Crystal	Symmetry	System	Method	Remark	Result
Janus WSSe monolayer (Se-W-S, S facing up) on a single MoSe2 layer in AbA CbC registry	-	stacking notation starts at the bottom, capitals mark anions, common in-plane lattice imposed on the layers	RPA@PBEsol on r2SCAN+rVV10 geometries	not checked against measurements; sensitive to the layer spacing, which this method didn't relax	energy relative to AbA BaB stacking 24.64 meV per unit cell
magnesium- and silicon-codoped wurtzite GaN, with 8.33% and 8.33% of cation sites occupied, respectively	-	zero stress, one Ga40Mg4Si4N48 special quasirandom structure (SQS)	DFT (PBEsol)	not checked against measurements	lattice constant a 3.176 Å; lattice constant c 5.172 Å
TiN(100) clean surface	-	reaction Ru(dmbd)(CO)3 → Ru(dmbd)(CO)2* + CO* (dissociative adsorption; dmbd = 2,3-dimethylbutadiene), periodic surface cell, 1.16 nm²	r2SCAN+rVV10	not checked against measurements	adsorption energy before reaction (negative if bound) -1.79 eV
Si2N2O	Cmc21	vacancy of O, charge +1, spin 1/2, about Cs symmetry, nucleus: O with 2 Si at 1.62 to 1.63 Å, 3.68 Å from the atom with the most spin, mean of 2 alike	r2SCAN on HSE06 geometries	this charge is never the stable one; in a test radical the isotropic part was over 25% off the all-electron value	isotropic ¹⁷O hyperfine coupling a -3.48 MHz; axial ¹⁷O hyperfine coupling b (A∥ = a + 2b) -0.46 MHz